HSE predicts that the beryllium–magnesium complex (Be_Si–Mg_Si) in 4H-SiC (4H polytype, charge 0, spin 1, on the hexagonal site of Si and the hexagonal site of Si, about C1 symmetry, nucleus: C with 1 Be at 1.79 Å, 2 Si at 1.85 to 1.86 Å and 1 Mg at 2.14 Å, 3.58 Å from the atom with the most spin) (remark: may be spin-contaminated) has a smallest-magnitude principal value of the ¹³C hyperfine tensor of -8.77 MHz, an intermediate-magnitude principal value of the ¹³C hyperfine tensor of -10.0 MHz, a largest-magnitude principal component of the carbon-13 HFC tensor of 38.4 MHz and a core contribution to A_iso(¹³C) of -18.7 MHz.